Computed values

At the r2SCAN meta-GGA level, a substitutional Cr impurity at the Mn site in Nb3MnS6 (P6322) (1/4 substitution) shows an electronic density of states near the Fermi level (within about 0.4 eV) of 0.294 states/eV per atom, a spin polarization near the Fermi level of 47.24 %, a net spin magnetic moment per cell of 15.86 μ_B and a largest local spin magnetic moment μ_spin of 4.260 μ_B.

At the AM05 level, HfTa2Ge2 (P4/mbm) shows an electronic density of states near the Fermi level (within about 0.4 eV) of 0.346 states/eV per atom.

According to DFT (PBEsol), a neutral vanadium vacancy (site 2 of 5) in V11Fe (C2/m) (simulation box of 24 atoms) has an electronic density of states near the Fermi level (within about 0.4 eV) of 1.337 states/eV per atom.

At the DFT (PBEsol) level, a substitutional Cl impurity at the Se site in Hf4SnC2Se (P-6m2) (1/4 substitution) shows an electronic density of states near the Fermi level (within about 0.4 eV) of 0.299 states/eV per atom.